## Si self-diffusion along the Σ11 (113)[1-10] symmetric tilt grain boundary in diamond-cubic Si, charge state q = 0
HSE06 hybrid DFT results
remark: not checked against measurements
Si SIA migration energy along [11̄0]: 0.40 eV
Si SIA migration energy along [332̄]: 0.44 eV